DFT results

Formula & System & Functional & Remark & Result \\
\hline
CH3 adsorbed on Al-terminated θ-CuAl2(001) precovered with 2.2 Me-amd per nm² & 1.83 nm² cell, Me-amd: N,N'-dimethylacetamidinate & RPBE//rev-vdW-DF2 & the same calculation in rev-vdW-DF2 missed its lab check on clean surfaces; the layer has a lower arrangement that the search missed & E_ads (negative if bound) -1.75 eV \\
CH3CH(CH3)OH adsorbed on the MeCp-precovered Rh(111) surface (1.9 MeCp/nm²) & cell cross-section 1.57 nm^2 & optB88-vdW//rev-vdW-DF2 & the same calculation in rev-vdW-DF2 missed its lab check on clean surfaces & E_ads (negative if bound) -0.84 eV \\
HNMe2 adsorbed on InP(100)-(2×2), ending in P dimers with one H each & coverage 0.72 per nm², intact & ωB97M-V//r2SCAN+rVV10 & not checked against measurements & adsorption energy E_ads (negative = exothermic) -0.69 eV \\
(η⁵-C5H5)Co(CO)2 on bare Pt(111) & molecularly adsorbed at 0.94 per nm² & r2SCAN+rVV10 & this method missed its lab check; the program warned about an electronic state & adsorption energy E_ads (negative = exothermic) -3.17 eV \\
SF6 on hydroxylated wz-ZnO(0001) with 5.6 nm⁻² bridging OH & molecularly adsorbed at 0.92 per nm² & RPBE-D3//r2SCAN+rVV10 & not checked against measurements; the slab has an unscreened polarization field & adsorption energy E_ads (negative = exothermic) -0.25 eV \\
PH3 on fluorinated monoclinic ZrO2(001) with F_br at 7.5 nm⁻² & molecularly adsorbed at 0.93 per nm² & rev-vdW-DF2//r2SCAN+rVV10 & not checked against measurements & adsorption energy E_ads (negative = exothermic) -0.70 eV \\
CH3OH adsorbed on Ir(111) precovered with 1.9 (Cp) per nm² & 1.61 nm² cell & rev-vdW-DF2 & this method missed its lab check on clean surfaces; the layer has a lower arrangement that the search missed & E_ads (negative if bound) -0.55 eV \\
Cl adatom on Ni-terminated δ-Ni2Si(100) (b < a < c setting) with 9.6 O nm⁻² preadsorbed & cell cross-section 1.05 nm^2 & rev-vdW-DF2 & this method missed its lab check on clean surfaces; the surface itself rearranges; the layer rearranges into a lower form than its reference; may include a further rebuilding of the surface & E_ads (negative if bound) -3.45 eV; coverage-induced change in adsorption energy from the clean surface (positive if weaker) 0.11 eV \\